HfTiInGa (P4mm) was studied in hybrid DFT (HSE06), where its atomic volume equals 18.5 Å^3/atom.
Within hybrid DFT (HSE06), CaMgSbH (P-6m2) is found to have an atomic volume of 20.7 Å^3/atom.